{"formula": "TiPtCu₄", "sg": "F4̄3m", "case": "Sc_Ti defect, site fraction 1/4", "xc": "PET-OMat-S (machine-learned potential)", "substitution energy [eV]": -0.7}